Calculated properties

Formula  System  Method  Remark  C_Q(⁷¹Ga) [MHz]
amorphous InGaZnO4  Ga atom (bonded to 4 O; 3.07 Å from the defect) at an O vacancy holding one H (charge +1; as H on metal; the missing O was bonded to 1 In, 1 Ga and 2 Zn; nearest metals Ga at 2.0 Å, Zn at 2.2 Å, Zn at 2.4 Å, In at 3.0 Å and Ga at 3.1 Å)  HSE06 on r2SCAN geometries  such values missed their lab check; a learned potential made the glass  -15.0